formula	space group	method	remark	alloy formation enthalpy from the I41/amd parent compounds Pb2SeTe and Sn2SeTe [meV/atom]
PbSnSeTe	I-4m2	TPSSh	doubtful: it includes the strain energy of another functional's geometry	5.760
Pb3SnSe2Te2	Imm2	GGA-PBEsol	doubtful: the cell and its end members may not have kept one structure	3.440